First-principles data

Task: estimate the r²SCAN result for a complex of a substitutional carbon impurity at the arsenic site and a hydrogen interstitial in zinc blende aluminium arsenide (F-43m, #216) (charge 0, C3v symmetry, local vibrational mode: the 4th highest of 9).
Answer: H→D isotope shift of the defect's harmonic vibrational frequency -9.4 1/cm, harmonic isotopic frequency ratio ω_H/ω_D (D substituted for the H atom of the defect) 1.020 and harmonic isotope shift ν(¹³C) − ν(¹²C) for substitution of the defect C atom -10.1 1/cm

Task: estimate the r²SCAN result for Cl on Se's site next to N on Se's site in zinc-blende ZnSe (F-43m) (charge 0, Cs symmetry, local vibrational mode: the highest of 4, mainly a stretch of Zn-N).
Answer: isotopic shift in harmonic frequency on replacing the defect's ¹⁴N with ¹⁵N -18.2 1/cm

Q: What does r²SCAN give for a complex of a substitutional boron impurity at the gallium site and a substitutional boron impurity at the gallium site in wurtzite gallium mononitride (charge +1, C1 symmetry, local vibrational mode: the 4th highest of 13 found about its light atoms) (remark: further local modes may be missing)?
A: The harmonic frequency shift Δω of the defect with a ¹⁰B–¹⁰B pair relative to ¹¹B–¹¹B is 26.1 1/cm.

Q: What does r²SCAN give for a complex of a substitutional boron impurity at the aluminum site and a substitutional silicon impurity at the aluminum site in wurtzite aluminium nitride (charge +1, C1 symmetry, local vibrational mode: the 2nd highest of 4) (remark: may lie within the host's longitudinal optical band)?
A: The harmonic vibrational frequency shift on substituting ¹⁰B for the defect's ¹¹B is 24.2 1/cm.

Task: estimate the r²SCAN result for N on O's site next to interstitial H in theta-Al2O3 (C2/m) (charge 0, at a 3-fold site of O, Cs symmetry, local vibrational mode: the highest of 2, mainly a stretch of N-H).
Answer: H→D isotope shift of the defect's harmonic vibrational frequency -963.1 1/cm, harmonic isotopic frequency ratio ω_H/ω_D (D substituted for the H atom of the defect) 1.372 and isotopic shift in harmonic frequency on replacing the defect's ¹⁴N with ¹⁵N -7.1 1/cm

Task: estimate the r²SCAN result for a carbon interstitial in carbon (C) (Fd-3m, #227) (charge -1, D2 but nearly D2d symmetry, local vibrational mode: the 2nd highest of 2).
Answer: harmonic isotope shift ν(¹³C) − ν(¹²C) for substitution of the defect C atom -35.9 1/cm

Q: What does r²SCAN give for Mg on Sc's site next to N on O's site in cubic Sc2O3 (Ia-3) (charge +1, C1 symmetry, local vibrational mode: the only one, mainly a stretch of O-N) (remark: its lab check passed, but had no case like this)?
A: The isotopic shift in harmonic frequency on replacing the defect's ¹⁴N with ¹⁵N is -17.9 1/cm and the ¹⁶O → ¹⁸O isotope shift of the harmonic frequency for an O atom 1.41 Å from the defect N atom is -24.4 1/cm.

Q: What does r²SCAN give for a complex of a substitutional silicon impurity at the indium site and a vacancy on the indium sublattice in CuAu-I ordered In0.5Ga0.5As (In and Ga in alternate (001) planes (the real alloy is mostly random), charge -2, Cs symmetry, local vibrational mode: the 2nd highest of 3)?
A: The change in harmonic wavenumber when the defect's silicon-28 atom is replaced by silicon-30 is -9.5 1/cm.

Q: What does r²SCAN give for Si on As's site next to interstitial Li in zinc-blende GaAs (F-43m) (charge 0, C3v symmetry, local vibrational mode: the highest of 4, shared by the defect's Si and Li)?
A: The change in harmonic vibrational wavenumber on substituting ⁶Li for ⁷Li in the defect is 14.6 1/cm and the change in harmonic wavenumber when the defect's silicon-28 atom is replaced by silicon-30 is -8.5 1/cm.

Task: estimate the r²SCAN result for a complex of a substitutional carbon atom and a substitutional tin atom in diamond-cubic germanium (Fd-3m, #227) (at the measured lattice, charge 0, C3v symmetry, local vibrational mode: the highest of 2, 2-fold degenerate).
Answer: harmonic isotope shift ν(¹³C) − ν(¹²C) for substitution of the defect C atom -19.4 1/cm

Task: estimate the r²SCAN result for Si on Zr's site next to Si on Zr's site in monoclinic ZrO2 (P21/c) (charge +1, C1 symmetry, local vibrational mode: the 3rd highest of 3, mainly a stretch of O-Si) (remark: its lab check passed, but had no case like this).
Answer: isotopic shift of the harmonic frequency on replacing both ²⁸Si atoms of the defect with ³⁰Si -3.5 1/cm and ¹⁶O → ¹⁸O isotope shift of the harmonic frequency for an O atom 1.66 Å from the defect Si atom -28.5 1/cm

Task: estimate the r²SCAN result for a complex of a substitutional phosphorus impurity at the germanium site and a vacancy on the oxygen sublattice in hexagonal germanium(IV) oxide (charge -1, C1 symmetry, local vibrational mode: the highest of 7, mainly a stretch of O-P) (remark: its lab check passed, but had no case like this).
Answer: ¹⁶O → ¹⁸O isotope shift of the harmonic frequency for an O atom 1.48 Å from the defect P atom -37.1 1/cm